Calculated properties

polar Pca2₁ ZrO2 with cation-site Ta and anion-site N fractions of 3.12% and 1.56% respectively, mechanically free, single Zr31TaO63N SQS, monodomain, long axis as 1, polarization as 3, sign of P taken from the fluorite reference
functional: GGA-PBEsol
remark: not checked against measurements
elastic stiffness C44: 82 GPa
elastic stiffness C55: 85 GPa
elastic stiffness C66: 121 GPa